{"compound": "magnesium manganese selenide MgMnSe2", "space_group": "#115", "system": "+1% biaxial strain in the (001) plane", "method": "PBEsol", "a [angstrom]": 4.207, "lattice parameter c [angstrom]": 5.738, "crystallographic density D_x [g/cm³]": 3.878, "nearest-neighbor distance averaged over all atoms [angstrom]": 2.533, "shortest Mn–neighbor distance in the first coordination shell [angstrom]": 2.519, "d_max from Mn to its first coordination shell [angstrom]": 2.519}
{"compound": "Zr2MnZn", "space_group": "P4/mmm", "system": "at 2.5 GPa", "method": "HSE06", "calculated energy gap [eV]": 0.00}
{"compound": "AlB4NSb4", "space_group": "R3m", "system": "at 5 GPa", "method": "rSCAN", "DOS within ~0.2 eV of E_F [states/eV per atom]": 0.234}
{"compound": "FeCo6Ni2 intermetallic", "space_group": "#71", "method": "r2SCAN", "remark": "doubtful: two programs disagree under PBEsol", "a [angstrom]": 2.450, "nearest-neighbor distance averaged over all atoms [angstrom]": 2.430}
{"compound": "NbOBrI2", "space_group": "#12", "method": "MACE-MPA-0+D3(BJ) (machine-learned potential)", "wavenumber of the lowest-lying optical phonon at the Brillouin zone centre (negative if imaginary) [cm^-1]": -69.15}
{"compound": "Nb4Co3Ni3Cu2 intermetallic", "space_group": "#6", "system": "-1.6% biaxial strain in the (001) plane", "method": "HSE06", "volume [Å³/atom]": 12.5}
{"compound": "Sc4PdNi3 intermetallic", "space_group": "#166", "system": "-2% biaxial strain in the (0001) plane", "method": "r2SCAN", "out-of-plane strain normal to (0001) [%]": 2.020}
{"compound": "FeCo3Ni3 intermetallic", "space_group": "#176", "system": "-1.2% biaxial strain in the (0001) plane", "method": "r2SCAN", "volume [Å³/atom]": 10.5}